YNi2Be2 [I4/mmm] was studied in r2SCAN+rVV10, where its volumetric mass density equals 5.71 g/cm3, its atomisation energy per atom equals 4.71 eV per atom and its N(E$_F$) equals 0.428 per eV per atom.
Within PBE, ζ′-SnAu$_5$ is found to have a volumetric mass density of 16.14 g/cm3, an energy above the lowest-energy combination of other phases of 16 meV per atom, an atomisation energy per atom of 3.11 eV per atom and a N(E$_F$) of 0.30 per eV per atom. Experiment gives SnAu5 (R32) a density of 16300 kg/m³ (ζ').
TiMnCoPd [F-43m] was studied in r2SCAN, where its volumetric mass density equals 7.87 g/cm3, its energy above the lowest-energy combination of other phases equals 108 meV per atom, its atomisation energy per atom equals 4.55 eV per atom and its N(E$_F$) equals 0.68 per eV per atom.
Nb$_3$Ca$_2$TlO$_{10}$ [P2$_1$/c] was studied in r2SCAN, where its volumetric mass density equals 5.42 g/cm3, its energy above the lowest-energy combination of other phases equals 8 meV per atom and its atomisation energy per atom equals 6.29 eV per atom.
Within r2SCAN, AlSrSi [P$\bar{6}$m2] is found to have a volumetric mass density of 3.18 g/cm3, an energy above the lowest-energy combination of other phases of -35 meV per atom, an atomisation energy per atom of 3.82 eV per atom and a N(E$_F$) of 0.38 per eV per atom.
Within r2SCAN+rVV10, ZrSCl [Pmmn] is found to have a volumetric mass density of 3.93 g/cm3, an energy above the lowest-energy combination of other phases of 7 meV per atom, an atomisation energy per atom of 5.45 eV per atom and a N(E$_F$) of 0.36 per eV per atom.
Within r2SCAN+rVV10, LiSrSb [Pnma] is found to have a volumetric mass density of 4.41 g/cm3, an energy above the lowest-energy combination of other phases of -93 meV per atom and an atomisation energy per atom of 3.26 eV per atom.
Within r2SCAN, α2-trititanium aluminide is found to have a volumetric mass density of 4.28 g/cm3, an energy above the lowest-energy combination of other phases of -41 meV per atom, an atomisation energy per atom of 4.71 eV per atom and a N(E$_F$) of 0.53 per eV per atom. Measurements on it find a density of 4.2 g/cm³.
CdAu$_5$ [R32] was studied in r2SCAN, where its volumetric mass density equals 16.99 g/cm3, its energy above the lowest-energy combination of other phases equals 5 meV per atom, its atomisation energy per atom equals 3.13 eV per atom and its N(E$_F$) equals 0.27 per eV per atom.
Within r2SCAN+rVV10, Nb2SnSb3 [Cm] is found to have a volumetric mass density of 8.17 g/cm3, an energy above the lowest-energy combination of other phases of 27 meV per atom, an atomisation energy per atom of 4.50 eV per atom and a N(E$_F$) of 0.40 per eV per atom.
Within r2SCAN, AgTaS2 [R3m] is found to have a volumetric mass density of 8.08 g/cm3, an energy above the lowest-energy combination of other phases of 64 meV per atom, an atomisation energy per atom of 5.03 eV per atom and a N(E$_F$) of 0.09 per eV per atom.
BaIn3Al [I4mm] was studied in PBEsol, where its volumetric mass density equals 6.17 g/cm3 and its N(E$_F$) equals 0.22 per eV per atom.
Within r2SCAN, Ni$_3$Rb$_2$S$_4$ [Fmmm] is found to have a volumetric mass density of 3.92 g/cm3, an energy above the lowest-energy combination of other phases of -88 meV per atom and an atomisation energy per atom of 3.91 eV per atom.
Within r2SCAN+D4, antimony thiophosphate [P$\bar{1}$] is found to have a volumetric mass density of 3.18 g/cm3 and an energy above the lowest-energy combination of other phases of 37 meV per atom.
Within r2SCAN+rVV10, Na$_3$PO$_3$S [R3c] is found to have a volumetric mass density of 2.56 g/cm3, an energy above the lowest-energy combination of other phases of -19 meV per atom and an atomisation energy per atom of 4.42 eV per atom.
L21 AlTiPd$_2$ was studied in r2SCAN, where its volumetric mass density equals 7.98 g/cm3, its energy above the lowest-energy combination of other phases equals -28 meV per atom, its atomisation energy per atom equals 4.89 eV per atom and its N(E$_F$) equals 0.82 per eV per atom.
Li2ZnAl2O5 [P21] was studied in r2SCAN, where its volumetric mass density equals 3.41 g/cm3, its energy above the lowest-energy combination of other phases equals 26 meV per atom and its atomisation energy per atom equals 5.28 eV per atom.
Ga$_2$Ca$_4$N$_3$H [P4mm] was studied in r2SCAN+rVV10, where its volumetric mass density equals 3.69 g/cm3, its energy above the lowest-energy combination of other phases equals 70 meV per atom, its atomisation energy per atom equals 4.03 eV per atom and its N(E$_F$) equals 0.17 per eV per atom.
La2MgSi2 [P4/mbm] was studied in PBEsol, where its volumetric mass density equals 4.86 g/cm3 and its N(E$_F$) equals 0.45 per eV per atom.
Within PBEsol, In$_2$ZnLu [P4/mmm] is found to have a volumetric mass density of 9.38 g/cm3 and a N(E$_F$) of 0.30 per eV per atom.
Within r2SCAN+rVV10, SnIn$_2$MgP$_4$ [I$\bar{4}$] is found to have a volumetric mass density of 4.11 g/cm3, an energy above the lowest-energy combination of other phases of 5 meV per atom and an atomisation energy per atom of 3.47 eV per atom.
Hf2P3Se [P4mm] was studied in r2SCAN, where its volumetric mass density equals 8.49 g/cm3, its energy above the lowest-energy combination of other phases equals 77 meV per atom, its atomisation energy per atom equals 5.31 eV per atom and its N(E$_F$) equals 0.17 per eV per atom.
Within r2SCAN+rVV10, CsBrF6 [R-3] is found to have a volumetric mass density of 3.99 g/cm3, an energy above the lowest-energy combination of other phases of -76 meV per atom and an atomisation energy per atom of 2.59 eV per atom.
terbium monotelluride [P6$_3$/mmc] was studied in r2SCAN, where its volumetric mass density equals 7.99 g/cm3 and its N(E$_F$) equals 0.632 per eV per atom.
Mg4In4Sn [I4/mmm] was studied in r2SCAN, where its volumetric mass density equals 5.36 g/cm3, its energy above the lowest-energy combination of other phases equals 55 meV per atom, its atomisation energy per atom equals 2.29 eV per atom and its N(E$_F$) equals 0.39 per eV per atom.
W$_2$Mg$_3$Ca$_3$O$_{12}$ [R3] was studied in r2SCAN, where its volumetric mass density equals 5.44 g/cm3 and its atomisation energy per atom equals 5.98 eV per atom.
Within r2SCAN+rVV10, ScTeCl [C2/m] is found to have a volumetric mass density of 3.96 g/cm3, an energy above the lowest-energy combination of other phases of 58 meV per atom and an atomisation energy per atom of 4.53 eV per atom.
Within r2SCAN, Sc$_3$SbN [Pm$\bar{3}$m] is found to have a volumetric mass density of 5.14 g/cm3, an energy above the lowest-energy combination of other phases of 148 meV per atom, an atomisation energy per atom of 5.15 eV per atom and a N(E$_F$) of 0.79 per eV per atom.
Li$_2$N [Fm$\bar{3}$m] was studied in r2SCAN, where its volumetric mass density equals 1.66 g/cm3, its energy above the lowest-energy combination of other phases equals 287 meV per atom, its atomisation energy per atom equals 2.79 eV per atom and its N(E$_F$) equals 0.40 per eV per atom.
Within r2SCAN, chalcopyrite magnesium silicon phosphide [I$\bar{4}$2d] is found to have a volumetric mass density of 2.28 g/cm3, an energy above the lowest-energy combination of other phases of -77 meV per atom and an atomisation energy per atom of 3.81 eV per atom. When it is measured, the density is 2.29 g/cm³ (chalcopyrite, from lattice constants).
Within r2SCAN, CoMoN2 [R3m] is found to have a volumetric mass density of 7.44 g/cm3, an energy above the lowest-energy combination of other phases of 119 meV per atom and an atomisation energy per atom of 5.22 eV per atom.
ReP [Pnma] was studied in r2SCAN, where its volumetric mass density equals 13.17 g/cm3, its atomisation energy per atom equals 5.79 eV per atom and its N(E$_F$) equals 0.575 per eV per atom. In experiments on ReP (phase not stated), the density is 12 g/cm³.